compound & space group & method & result \\
\hline
Rb3Hg2Cl5F2 & I4/mmm, #139 & r2SCAN+rVV10 & average QTAIM charge of Rb 0.90 e; average QTAIM charge of Hg 1.03 e; average QTAIM charge of Cl -0.64 e; average QTAIM charge of F -0.78 e \\
Sc2NbGa3 & Cmmm, #65 & r2SCAN meta-GGA & ωp 3.88 eV; r.m.s. Fermi speed 4.21 ×10⁵ m/s; figure of merit ρ0λ 15.4 ×10⁻¹⁶ Ω m²; smallest intraband plasma frequency 3.01 eV; plasma frequency along the direction where it is highest 4.39 eV; resistivity scaling figure of merit ρλ for the best axis 11.8 ×10⁻¹⁶ Ω m² \\
USb2S6 & C2/m, #12 & r2SCAN+rVV10 & V/N 26 Å3/atom \\
C4H12N4O7Zn & P-1, #2 & HSE06 hybrid DFT & calculated band gap Eg 5.2 eV \\
Au8In2Ga & Immm, #71 & r2SCAN meta-GGA & formation energy per atom -0.1 eV per atom \\
Ti3NbIr2 & Cmmm, #65 & r2SCAN meta-GGA & average QTAIM charge of Ti 1.32 e; average QTAIM charge of Nb -0.27 e; average QTAIM charge of Ir -1.85 e \\
Ti4FeSb2 & I4/mcm, #140 & r2SCAN meta-GGA & avg. Bader vol. (Ti) 11.9 Å³; avg. Bader vol. (Fe) 17.9 Å³; avg. Bader vol. (Sb) 32.3 Å³ \\
ZnCoTeO6 & P-31c, #163 & r2SCAN+U & Curie–Weiss θ -25 K \\
CaCu2Ge2 & I4/mmm, #139 & r2SCAN meta-GGA & shear modulus G 45.6 GPa; Young's modulus (Y) 117 GPa; Poisson's ratio ν 0.28; ρ_calc 6.02 g/cm³; B 87.8 GPa; A^U 0.33 \\
K2Hg3IrO6 & C2/m & r2SCAN meta-GGA & principal EFG component Vzz at the K site -2.51 ×10²¹ V/m²; ηQ(K) 0.45; absolute value of the nuclear quadrupole coupling constant of potassium 3.67 MHz; position of the highest-frequency peak in the potassium NQR spectrum 1.89 MHz \\
CsC8 & P6222 & r2SCAN meta-GGA & T_lum (film thickness 10 nm) 94 %; width of the hyperbolic region 0.96 eV; mean imaginary part of the interband dielectric function from 800 to 2500 nm 5.2 \\
MnTl2SnPo4 & I-42m, #121 & r2SCAN+rVV10 & electron eff. mass (ab plane) 0.19 m0; electron effective mass along c 0.25 m0 \\